DFT results

We ran r²SCAN on substitutional Pb on the Si site at the 90° Shockley partial dislocation in silicon [#227] (Burgers vector 1/6⟨112⟩, line along ⟨110⟩, glide plane (111), core structure: glide set, with the single-period reconstruction, one defect per 15.4 Å of line) and found that its distance from Pb to its nearest atom (at the core, charge 0) is 2.60 Å, its Löwdin charge of Pb (at the core, charge 0) is 0.08 e, its distance of its best site from the core's centre (charge 0) is 3.5 Å and its excess Voronoi volume of its best site in the clean core (charge 0) is 6.3 %.